With PBE0@PBE, we obtain for a sheet of GaTeCl (Pnnm) (2 layers) an electron affinity of 3.66 eV.

With LAK, we obtain for the (001) surface of Al4GeO8 (C2/m) (15.1 Å film) an electron affinity of 3.96 eV.

With GGA-PBE, we obtain for a (11-20) slab of rhombohedral CrNaSe₂ (R-3m) (film thickness 7.6 Å) an electron affinity of 4.08 eV.

With PBE+D3(BJ), we obtain for a 2D slab of monoclinic BiSb₃Te₆ (Pm) (1-layer-thick film) an electron affinity of 4.21 eV.

With HSE06, we obtain for a 2D slab of PtPd₂SeS₅ (remark: doubtful) an electron affinity of 4.88 eV.

With LDA, we obtain for a 2D slab of rhombohedral GeSb₂Se₄ (R3m) (1-layer-thick film) (remark: doubtful) an electron affinity of 5.07 eV.

With HSE06, we obtain for S incorporated on the Te sublattice (STe) in a sheet of GaTe (gallium monotelluride) (1 out of 18) (remark: doubtful) an electron affinity of 3.39 eV.

Calculations on a (110) slab of zircon-type yttrium vanadate (film thickness 10.1 Å) with GGA-PBEsol yield an electron affinity of 4.83 eV.

Calculations on a 2D slab of portlandite CaH₂O₂ (1-layer-thick film) with PBE+D3(BJ) yield an electron affinity of 1.25 eV.

With HSE06, we obtain for a (001) slab of β-sodium tetrahydridoborate (P4₂/nmc) (film thickness 8.7 Å) an electron affinity of 0.77 eV.

Calculations on a (10-10) slab of hexagonal zinc monosulfide (film thickness 13.1 Å) with WC yield an electron affinity of 3.51 eV. As measured, ZnS (cubic, F-43m) has an electron affinity of 3.9 eV (298 K).

Calculations on a (11-20) slab of trigonal Pb₃SSeTe (P3m1) (film thickness 6.5 Å) with PW91 yield an electron affinity of 4.00 eV.